Within PBEsol, ZnCrF6 (space group R-3, no. 148) is found to have a density of 3.96 g/cm³ and an electronic density of states at the Fermi level N(EF) of 1.25 per eV per atom.
Within r2SCAN, osmium diboride (space group P6_3/mmc, no. 194) is found to have a density of 12.98 g/cm³, a formation energy ΔEcp relative to the most competing phases of 13 meV per atom, a cohesion energy of 7.05 eV/atom and an electronic density of states at the Fermi level N(EF) of 0.31 per eV per atom. When OsB2 (Pmmn) is measured, the density is 12.828 g/cm³ (X-ray).
La2Ga2P (space group R-3m, no. 166) was studied in r2SCAN+rVV10, where its volume equals 25.2 Å³ per atom.
K2NaInF6 (space group Fm-3m) was studied in HSE06, where its calculated energy band gap equals 7.65 eV.
LiHgBS3 (space group Cc, no. 9) was studied in r2SCAN+rVV10, where its total (electronic + ionic) dielectric constant equals 11.7.
Within Boltzmann equation in r2SCAN, NaSnP (space group P63mc) is found to have an average lattice thermal conductivity at 300 K (r2SCAN) of 3.77 W m⁻¹ K⁻¹.
LaPd2Ge2 (space group I4/mmm, no. 139) was studied in r2SCAN, where its volume equals 19.5 Å³ per atom.
dilithium selenide (space group P4_2/mnm, no. 136) was studied in time-dependent LDA, where its main peak position of the TDDFT energy-loss function equals 13.8 eV.